Computed values

| Compound | Case | Theory | Remark | ΔE_ads (negative means binding) [eV] |
|---|---|---|---|---|
| imidazole adsorbed on amorphous SiO2 with 4.1 Si-CH3 per nm² | coverage 0.69 per nm², intact | rev-vdW-DF2//r²SCAN+rVV10 | not checked against measurements; one small patch, and a learned potential made the glass | -0.66 |